DFT results

We ran DFT (PBEsol) on ordered Sc₀.₅Al₀.₅N (No. 123) and found that its calculated smallest direct gap is 0.574 eV.